Simulation summary

Task: estimate the r2SCAN+rVV10 result for the reaction SiCl3CH3(g) → SiCl2CH3* + Cl* (dissociative adsorption; SiCl2CH3 goes to the C atom and Cl to the Si atom) at an atom of a step's edge and a top atom bonded to it (bare C and bare Si) on otherwise H-terminated 4H-SiC(0001) with bilayer steps (cell cross-section 2.62 nm² parallel to the surface).
Answer: length of the new Si-C bond in the product 1.97 Å and length of the new Cl-Si bond in the product 2.07 Å